Calculated properties

Formula	Symmetry	Functional	Mean distance from the Fe site to its 10 nearest neighbours [Å]
ordered FeAl1.5Ga0.5	C2, No. 5	DFT (r2SCAN)	2.560